## h-BN, C_{N}-Be_{B} complex, at the measured lattice, charge 0, spin 1, about C2v symmetry, nucleus: B with 3 N at 1.44 to 1.45 Å, 3.74 Å from the atom with the most spin, mean of 2 alike
DFT-HSE06 results
remark: the ground state is unsure; in a test radical the isotropic part was over 25% off the all-electron value
isotropic ¹¹B hyperfine coupling constant: 3.46 MHz
axial part b of the boron-11 hyperfine tensor (where A∥ = a + 2b): 0.98 MHz